First-principles data

Within PBE+D3, a neutral Sn vacancy in cubic BaSnO3 [Pm-3m] (40-atom cell, from the pure elements) (remark: doubtful: it includes the strain energy of another functional's geometry) is found to have an energy of formation of 10.14 eV.
Within PBE+D3(BJ), a neutral missing Se atom (site 1 of 6) in ordered In0.5Al0.5Se [No. 8] (36-atom supercell, referenced to the pure elements) is found to have an energy of formation of 3.25 eV.